Ba<sub>4</sub>Bi<sub>2</sub>S (C2/m, no. 12)
functional: r2SCAN+rVV10
electrons per atom (filled shells, Ba 5p): 6.0
band centre from the valence band top (filled shells, Ba 5p): -13.87 eV
electrons per atom (filled shells, Bi 6s): 1.8
band centre from the valence band top (filled shells, Bi 6s): -9.55 eV
electrons per atom (filled shells, Bi 6p): 4.9
band centre from the valence band top (filled shells, Bi 6p): -1.06 eV

Ti3Mn2Ru (P4/mmm)
functional: r²SCAN
electrons per atom (filled shells, Ti 3d): 2.9
band centre from the Fermi level (filled shells, Ti 3d): -1.97 eV
electrons per atom (filled shells, Mn 3d): 5.9
band centre from the Fermi level (filled shells, Mn 3d): -1.94 eV
electrons per atom (filled shells, Ru 4d): 7.4
band centre from the Fermi level (filled shells, Ru 4d): -2.82 eV